Computed values

When a Zn substitutional on Al (Zn$_\text{Al}$) in alpha-Al$_2$O$_3$ (R-3c, rhombohedral) (charge 0, spin 1/2, about C1 symmetry, nucleus: Zn with 6 O at 1.92 to 2.12 Å, part of the defect, 2.08 Å from the atom with the most spin) is calculated with r2SCAN on HSE06 geometries, the ⁶⁷Zn electric quadrupole coupling e²qQ/h is 34.2 MHz and the N↑ − N↓ in the atom's Voronoi cell is 0.141 electrons.

When a C substitutional on O (C$_\text{O}$) in wurtzite ZnO (P6$_3$mc, hexagonal) (charge 0, spin 1, about C1 symmetry, nucleus: Zn with 3 O at 1.95 to 1.99 Å and 1 C at 2.04 Å, 2.04 Å from the atom with the most spin) is calculated with r2SCAN on HSE06 geometries, the ⁶⁷Zn electric quadrupole coupling e²qQ/h is 8.29 MHz and the N↑ − N↓ in the atom's Voronoi cell is 0.106 electrons.

We ran PBEsol on HSE06 geometries on a Rh substitutional on Ga (Rh$_\text{Ga}$) in InGaZnO$_4$ (P2/m, monoclinic) (Ga and Zn ordered in rows, charge +1, spin 1/2, about Cs symmetry, nucleus: Zn with 4 O at 1.96 to 2.06 Å, 3.42 Å from the atom with the most spin, mean of 2 alike) and found that its ⁶⁷Zn electric quadrupole coupling e²qQ/h is 18.5 MHz and its N↑ − N↓ in the atom's Voronoi cell is 0.011 electrons.

When a Zn substitutional on Si (Zn$_\text{Si}$) in sinoite (Si$_2$N$_2$O) (charge +1, spin 3/2, about C1 symmetry, nucleus: Zn with 1 O at 1.81 Å and 3 N at 1.92 to 1.97 Å, part of the defect, 1.97 Å from the atom with the most spin) is calculated with hybrid DFT (HSE06) (remark: not fully relaxed), the ⁶⁷Zn electric quadrupole coupling e²qQ/h is -20.0 MHz, the electric field gradient asymmetry parameter is 0.50, the N↑ − N↓ in the atom's Voronoi cell is 0.043 electrons, the spin-up minus spin-down s occupation in the atom's PAW sphere is -0.014 electrons, the integrated p spin density inside the atomic PAW sphere is -0.022 electrons and the d-orbital spin population in the atom's PAW sphere is 0.076 electrons.